Relaxed structures from a DFT study of Ge on B's site at the B core of the 90° Shockley partial in BAs (F-43m)

They can include metastable forms and reference structures, such as a clean host or a free molecule. Learned potentials proposed many of the starting structures, and made any amorphous part.

The defect in the dipole's cell (As288B287Ge, charge -1), relaxed in r2SCAN:
576
Lattice="16.5858 -16.6472 0.0114 18.557 16.6472 -0.0169 0 0 13.5337" pbc="T T T"
As 17.326 -14.204 0.034
B 19.235 -13.49 0.034
As 13.285 -11.449 0.019
As 19.15 -11.419 0.022
B 15.236 -10.74 0.022
B 21.066 -10.697 0.018
As 9.278 -8.693 0.015
As 15.202 -8.658 0.016
As 21.039 -8.644 0.012
B 17.159 -7.965 0.016
As 17.18 -5.889 0.015
As 22.986 -5.91 0.004
B 24.929 -5.258 0.019
B 7.247 -5.191 0.012
B 13.263 -5.18 0.01
B 19.141 -5.198 0.012
As 24.957 -3.214 0.018
As 30.643 -3.216 0
As 7.173 -3.106 0.013
As 13.346 -3.093 0.012
As 19.225 -3.126 0.013
B 3.208 -2.432 0.033
B 15.358 -2.415 0.012
B 21.188 -2.438 0.006
As 21.375 -0.365 0.003
As 32.363 -0.374 0.005
As 15.577 -0.34 0.024
B 17.559 0.351 0.009
As 17.794 2.424 0.012
As 29.995 2.365 0.018
As 6.493 2.498 0.017
As 12.075 2.564 0.036
B 25.811 2.979 0
B 19.783 3.116 0.01
B 31.935 3.122 0.015
B 14.01 3.183 0.014
As 25.842 5.106 -0.002
As 14.082 5.235 0.011
As 19.888 5.191 0.009
B 27.834 5.828 -0.001
B 16.024 5.907 0.009
B 21.871 5.87 0.009
As 10.253 7.994 -0.007
As 16.053 7.968 0.008
As 21.901 7.954 0.007
B 12.194 8.649 0.008
B 23.871 8.643 0.008
B 17.994 8.661 0.006
As 12.183 10.688 0.016
As 17.974 10.731 0.005
As 23.851 10.737 0.005
B 14.106 11.382 -0.003
B 19.911 11.429 0.006
As 19.832 13.505 0.009
B 15.944 14.181 0.002
B 26.895 -2.594 0.061
As 2.97 -0.341 0.091
B 0.989 0.355 0.057
B 6.712 0.392 0.103
As 27.121 -0.594 0.258
B 11.601 0.58 0.306
B 9.968 0.585 1.064
As 10.313 -3.037 1.613
As 29.435 -0.542 1.558
As 9.332 2.557 1.554
As 14.405 -14.219 1.719
B 16.329 -13.501 1.722
As 16.234 -11.43 1.713
As 22.037 -11.389 1.7
B 12.252 -10.792 1.708
B 18.168 -10.729 1.712
As 12.234 -8.681 1.701
As 18.135 -8.658 1.707
As 23.928 -8.633 1.686
B 8.287 -7.976 1.708
B 14.209 -7.974 1.708
B 20.076 -7.959 1.704
B 25.874 -7.995 1.697
As 25.872 -5.969 1.701
As 8.287 -5.852 1.7
As 14.23 -5.879 1.708
As 20.094 -5.895 1.703
B 27.802 -5.314 1.735
B 16.211 -5.196 1.708
B 22.041 -5.215 1.698
B 10.282 -5.147 1.659
As 4.233 -3.11 1.726
As 16.296 -3.115 1.711
As 22.107 -3.148 1.697
B 29.693 -2.566 1.691
B 24.057 -2.49 1.706
B 6.186 -2.372 1.738
B 12.391 -2.358 1.685
B 18.281 -2.426 1.705
As 24.182 -0.403 1.67
As 18.463 -0.35 1.711
B 20.442 0.339 1.692
B 33.233 0.343 1.707
B 14.7 0.366 1.727
As 26.725 2.293 1.738
As 14.906 2.443 1.707
As 20.732 2.408 1.701
As 3.635 2.458 1.717
B 28.866 2.967 1.699
B 16.867 3.128 1.706
B 22.77 3.075 1.697
B 5.513 3.2 1.699
B 11.185 3.318 1.694
As 28.823 5.105 1.693
As 16.967 5.2 1.701
As 22.852 5.161 1.7
As 11.208 5.321 1.698
B 24.857 5.819 1.704
B 13.146 5.943 1.699
B 18.928 5.892 1.7
B 7.356 5.988 1.66
As 24.875 7.941 1.697
As 13.16 7.979 1.7
As 18.964 7.967 1.699
B 15.091 8.662 1.699
B 20.923 8.66 1.698
As 15.07 10.717 1.698
As 20.905 10.742 1.699
B 16.992 11.421 1.697
B 22.859 11.45 1.699
As 16.915 13.487 1.695
B 18.826 14.199 1.7
As 18.611 16.29 1.715
As 27.794 -3.287 1.757
As 12.735 -0.283 1.768
B 26.156 0.267 1.828
B 3.943 0.378 1.786
As 5.996 -0.269 1.889
As 9.871 -0.238 3.068
B 9.408 -2.304 3.299
B 30.244 0.297 3.335
B 8.346 3.288 3.266
As 8.33 5.31 3.322
As 17.326 -14.205 3.414
B 19.236 -13.489 3.415
As 13.277 -11.458 3.399
As 19.147 -11.423 3.404
B 15.231 -10.747 3.401
B 21.066 -10.716 3.397
As 9.277 -8.695 3.398
As 15.201 -8.665 3.398
As 21.035 -8.66 3.394
B 11.249 -7.967 3.389
B 17.158 -7.97 3.397
B 22.965 -7.972 3.383
As 11.26 -5.851 3.374
As 17.18 -5.894 3.396
As 22.969 -5.934 3.389
B 24.91 -5.312 3.387
B 13.252 -5.166 3.4
B 19.14 -5.201 3.394
B 7.307 -5.117 3.4
As 24.921 -3.292 3.387
As 30.627 -3.198 3.406
As 13.314 -3.069 3.41
As 19.224 -3.13 3.393
As 7.294 -2.977 3.397
B 3.189 -2.434 3.409
B 15.343 -2.409 3.408
B 21.185 -2.445 3.39
As 21.346 -0.369 3.383
As 32.269 -0.382 3.361
As 2.955 -0.341 3.431
As 15.556 -0.334 3.445
B 23.303 0.29 3.366
B 0.98 0.355 3.411
B 17.554 0.353 3.42
As 17.798 2.426 3.399
As 23.708 2.353 3.413
As 29.962 2.37 3.378
As 12.036 2.488 3.38
As 6.468 2.562 3.402
B 25.808 2.996 3.447
B 13.984 3.146 3.395
B 19.787 3.118 3.393
B 31.919 3.11 3.383
As 25.838 5.115 3.418
As 14.068 5.212 3.389
As 19.893 5.195 3.391
B 27.835 5.827 3.392
B 16.015 5.895 3.392
B 21.878 5.878 3.389
B 10.25 5.977 3.38
As 10.251 8 3.388
As 16.046 7.96 3.39
As 21.912 7.968 3.388
B 12.195 8.643 3.394
B 17.989 8.657 3.39
B 23.889 8.666 3.387
As 12.185 10.675 3.405
As 17.968 10.728 3.389
As 23.884 10.779 3.385
B 14.097 11.392 3.394
B 19.904 11.426 3.389
As 19.821 13.501 3.389
B 15.93 14.183 3.382
B 26.823 -2.597 3.457
B 11.812 0.401 3.452
As 26.512 -0.589 3.677
B 6.921 0.566 3.695
B 8.566 0.558 4.405
As 9.19 2.525 4.938
As 10.297 -3.016 5.045
As 24.248 -0.558 4.954
B 7.367 5.96 5.037
As 14.382 -14.224 5.099
B 16.316 -13.51 5.101
As 16.226 -11.436 5.096
As 22.034 -11.384 5.096
B 12.277 -10.762 5.09
B 18.162 -10.734 5.094
As 12.252 -8.669 5.08
As 18.129 -8.663 5.091
As 23.933 -8.646 5.069
B 8.287 -7.977 5.09
B 14.219 -7.967 5.088
B 20.069 -7.968 5.085
B 25.871 -7.982 5.086
As 25.868 -5.953 5.092
As 8.289 -5.854 5.086
As 14.241 -5.88 5.085
As 20.085 -5.907 5.086
B 27.805 -5.305 5.102
B 16.22 -5.196 5.088
B 22.028 -5.234 5.08
B 10.276 -5.138 5.068
As 27.785 -3.275 5.121
As 22.083 -3.183 5.081
As 4.218 -3.125 5.088
As 16.312 -3.119 5.089
B 24.025 -2.574 5.071
B 29.647 -2.499 5.087
B 6.153 -2.37 5.085
B 12.346 -2.35 5.123
B 18.297 -2.425 5.088
As 18.5 -0.351 5.096
As 29.458 -0.408 5.074
B 20.474 0.344 5.083
B 33.191 0.339 5.076
B 3.841 0.374 5.127
B 14.597 0.373 5.148
As 26.972 2.338 5.125
As 14.894 2.443 5.094
As 20.732 2.415 5.087
As 3.632 2.463 5.095
B 16.865 3.125 5.088
B 22.75 3.091 5.086
B 28.945 3.074 5.092
B 5.516 3.219 5.096
B 11.131 3.185 5.062
As 11.177 5.244 5.066
As 16.966 5.199 5.085
As 22.847 5.174 5.084
As 28.874 5.16 5.081
B 13.124 5.903 5.079
B 18.929 5.889 5.084
B 24.845 5.851 5.089
As 13.148 7.951 5.08
As 18.963 7.964 5.081
As 24.87 7.957 5.081
B 15.083 8.646 5.08
B 20.922 8.655 5.081
As 15.066 10.704 5.08
As 20.902 10.736 5.078
B 16.987 11.421 5.079
B 22.853 11.439 5.076
As 16.911 13.494 5.079
B 18.826 14.2 5.08
As 18.605 16.291 5.078
As 5.794 -0.285 5.173
As 12.53 -0.26 5.237
B 27.49 0.294 5.203
As 8.672 -0.278 6.392
As 11.277 -5.877 6.746
B 9.131 -2.345 6.663
As 21.429 -0.372 6.746
B 23.464 0.298 6.734
As 23.747 2.364 6.749
B 8.346 3.259 6.672
As 8.322 5.289 6.723
As 17.322 -14.205 6.794
B 19.231 -13.491 6.792
As 13.281 -11.453 6.788
As 19.147 -11.421 6.786
B 15.233 -10.742 6.789
B 21.061 -10.697 6.778
As 9.281 -8.691 6.783
As 15.202 -8.66 6.784
As 21.035 -8.645 6.777
B 11.257 -7.979 6.767
B 17.159 -7.966 6.784
B 22.969 -7.96 6.762
As 17.182 -5.889 6.783
As 22.98 -5.916 6.772
B 24.92 -5.268 6.783
B 7.253 -5.179 6.777
B 13.267 -5.184 6.776
B 19.145 -5.199 6.781
As 24.953 -3.228 6.785
As 30.626 -3.201 6.773
As 7.183 -3.088 6.768
As 13.356 -3.096 6.773
As 19.232 -3.125 6.782
B 26.879 -2.601 6.818
B 3.205 -2.431 6.792
B 15.368 -2.416 6.779
B 21.202 -2.443 6.776
As 32.306 -0.375 6.787
As 2.964 -0.341 6.824
As 15.603 -0.341 6.787
B 30.336 0.288 6.792
B 0.977 0.354 6.801
B 6.741 0.403 6.841
B 17.58 0.351 6.78
As 17.802 2.424 6.78
As 29.979 2.361 6.79
As 6.489 2.496 6.777
As 12.079 2.565 6.787
B 25.82 3.012 6.771
B 19.79 3.115 6.781
B 31.924 3.116 6.783
B 14.012 3.187 6.776
As 25.845 5.125 6.768
As 14.081 5.235 6.775
As 19.892 5.191 6.777
B 27.838 5.833 6.771
B 16.023 5.91 6.774
B 21.875 5.871 6.778
B 10.248 5.955 6.755
As 10.249 7.987 6.761
As 16.052 7.969 6.773
As 21.904 7.956 6.774
B 12.193 8.635 6.769
B 23.874 8.648 6.775
B 17.993 8.663 6.772
As 12.183 10.669 6.775
As 17.971 10.733 6.771
As 23.855 10.743 6.77
B 14.097 11.389 6.764
B 19.909 11.431 6.77
As 19.829 13.506 6.772
B 15.93 14.185 6.769
As 27.083 -0.591 6.962
B 11.65 0.575 7.027
B 9.997 0.559 7.677
As 10.318 -3.059 8.337
As 9.341 2.529 8.294
As 23.928 -8.636 8.447
B 10.285 -5.161 8.408
B 12.404 -2.36 8.443
B 5.502 3.212 8.448
B 7.355 5.981 8.408
As 14.407 -14.218 8.483
B 16.331 -13.501 8.485
As 16.235 -11.429 8.48
As 22.032 -11.382 8.459
B 12.254 -10.791 8.478
B 18.17 -10.728 8.478
As 12.237 -8.681 8.469
As 18.138 -8.656 8.474
B 8.288 -7.976 8.475
B 14.211 -7.973 8.477
B 20.079 -7.955 8.472
B 25.87 -7.991 8.464
As 25.869 -5.961 8.472
As 8.288 -5.852 8.461
As 14.233 -5.878 8.476
As 20.1 -5.89 8.473
B 27.808 -5.337 8.484
B 16.215 -5.194 8.476
B 22.049 -5.207 8.467
As 27.807 -3.326 8.495
As 4.23 -3.114 8.486
As 16.304 -3.113 8.48
As 22.125 -3.139 8.472
B 29.689 -2.562 8.478
B 24.079 -2.479 8.475
B 6.183 -2.376 8.492
B 18.294 -2.424 8.476
As 29.421 -0.532 8.49
As 18.499 -0.351 8.474
As 24.259 -0.403 8.482
As 12.786 -0.279 8.503
B 20.504 0.337 8.465
B 26.198 0.278 8.534
B 33.241 0.344 8.465
B 3.921 0.375 8.52
B 14.733 0.372 8.483
As 26.736 2.302 8.491
As 14.913 2.448 8.468
As 20.751 2.407 8.467
As 3.628 2.459 8.475
B 28.868 2.964 8.473
B 16.872 3.131 8.471
B 22.786 3.068 8.47
B 11.185 3.309 8.45
As 28.827 5.104 8.466
As 16.969 5.202 8.466
As 22.859 5.158 8.466
As 11.206 5.315 8.459
B 24.86 5.824 8.475
B 13.145 5.941 8.464
B 18.93 5.893 8.466
As 24.876 7.944 8.466
As 13.159 7.977 8.466
As 18.964 7.968 8.464
B 15.09 8.663 8.463
B 20.923 8.66 8.464
As 15.069 10.718 8.462
As 20.904 10.742 8.464
B 16.991 11.423 8.462
B 22.858 11.448 8.463
As 16.914 13.49 8.459
B 18.826 14.2 8.461
As 18.616 16.292 8.466
As 5.954 -0.282 8.583
As 10.014 -0.348 9.612
B 9.429 -2.354 10.039
B 8.34 3.287 10.02
B 22.974 -7.959 10.147
As 11.259 -5.846 10.138
As 27.116 -0.586 10.127
B 30.383 0.294 10.13
As 29.987 2.362 10.15
As 12.04 2.491 10.136
As 8.323 5.316 10.075
B 10.251 5.977 10.142
As 17.328 -14.203 10.179
B 19.237 -13.488 10.18
As 13.285 -11.453 10.168
As 19.15 -11.419 10.17
B 15.236 -10.742 10.169
B 21.07 -10.71 10.163
As 9.278 -8.694 10.165
As 15.205 -8.662 10.166
As 21.042 -8.65 10.162
B 11.249 -7.964 10.156
B 17.162 -7.966 10.165
As 17.185 -5.89 10.165
As 22.986 -5.911 10.158
B 24.927 -5.26 10.16
B 13.252 -5.164 10.166
B 19.146 -5.196 10.164
B 7.306 -5.118 10.163
As 24.96 -3.217 10.173
As 30.641 -3.203 10.174
As 13.315 -3.066 10.175
As 19.238 -3.123 10.165
As 7.291 -2.975 10.154
B 26.891 -2.596 10.182
B 3.19 -2.436 10.172
B 15.345 -2.406 10.174
B 21.203 -2.436 10.166
As 21.406 -0.364 10.17
As 32.345 -0.37 10.155
As 2.957 -0.342 10.188
As 15.563 -0.332 10.208
B 23.383 0.282 10.201
B 0.988 0.356 10.169
B 11.858 0.398 10.184
B 17.567 0.353 10.182
As 23.728 2.348 10.187
As 17.802 2.426 10.163
As 6.437 2.583 10.158
B 25.815 2.988 10.21
B 13.988 3.149 10.158
B 19.793 3.115 10.158
B 31.931 3.117 10.151
As 25.845 5.11 10.186
As 14.07 5.216 10.154
As 19.895 5.193 10.156
B 27.838 5.827 10.161
B 16.017 5.896 10.156
B 21.88 5.875 10.155
As 10.25 8.004 10.152
As 16.048 7.961 10.154
As 21.912 7.967 10.153
B 12.197 8.645 10.161
B 17.99 8.657 10.155
B 23.889 8.666 10.154
As 12.188 10.678 10.169
As 17.969 10.728 10.153
As 23.882 10.778 10.15
B 14.105 11.389 10.162
B 19.905 11.426 10.154
As 19.822 13.501 10.153
B 15.944 14.187 10.153
B 6.673 0.555 10.36
Ge 8.562 0.489 11.171
As 9.232 2.696 11.75
As 12.251 -8.665 11.848
As 23.936 -8.638 11.834
B 10.272 -5.136 11.837
As 10.297 -3.015 11.82
As 29.553 -0.4 11.843
B 20.469 0.343 11.849
B 11.181 3.224 11.834
As 16.965 5.199 11.85
As 28.876 5.154 11.847
As 11.197 5.274 11.833
B 13.138 5.922 11.848
B 18.929 5.887 11.848
B 7.368 5.966 11.803
As 18.963 7.963 11.847
As 24.87 7.952 11.849
B 15.091 8.648 11.847
B 20.922 8.653 11.846
As 15.075 10.701 11.845
As 20.9 10.734 11.844
B 16.994 11.42 11.846
B 22.852 11.435 11.844
As 16.923 13.491 11.845
B 18.837 14.2 11.849
As 14.4 -14.222 11.867
B 16.327 -13.505 11.871
As 16.233 -11.432 11.864
As 22.034 -11.379 11.865
B 12.278 -10.76 11.857
B 18.168 -10.731 11.863
As 18.134 -8.66 11.858
B 8.286 -7.978 11.856
B 14.218 -7.964 11.855
B 20.074 -7.962 11.854
B 25.874 -7.972 11.851
As 8.286 -5.854 11.853
As 14.238 -5.877 11.852
As 20.093 -5.9 11.854
As 25.874 -5.937 11.857
B 27.813 -5.292 11.871
B 16.218 -5.193 11.854
B 22.035 -5.217 11.85
As 27.806 -3.258 11.88
As 22.113 -3.162 11.856
As 4.213 -3.13 11.856
As 16.309 -3.117 11.856
B 24.045 -2.496 11.86
B 29.678 -2.501 11.857
B 6.151 -2.379 11.854
B 12.342 -2.351 11.891
B 18.294 -2.424 11.853
As 24.359 -0.474 11.866
As 18.496 -0.349 11.859
B 27.547 0.27 11.93
B 33.265 0.344 11.85
B 3.807 0.372 11.911
B 14.584 0.375 11.913
As 26.979 2.306 11.879
As 14.89 2.443 11.861
As 20.731 2.413 11.853
As 3.626 2.463 11.867
B 16.862 3.124 11.853
B 22.75 3.091 11.852
B 28.949 3.064 11.854
B 5.511 3.221 11.87
As 22.846 5.171 11.851
B 24.845 5.843 11.855
As 13.154 7.966 11.85
As 18.648 16.295 11.856
As 5.742 -0.3 11.961
As 12.504 -0.261 12.007
As 8.658 -0.356 13.41
B 11.252 -7.975 13.536
B 22.974 -7.957 13.53
As 11.271 -5.867 13.521
B 9.135 -2.396 13.481
B 23.35 0.283 13.487
B 30.423 0.299 13.526
As 23.717 2.347 13.523
B 8.339 3.301 13.478
As 8.317 5.321 13.505
B 10.254 5.963 13.524
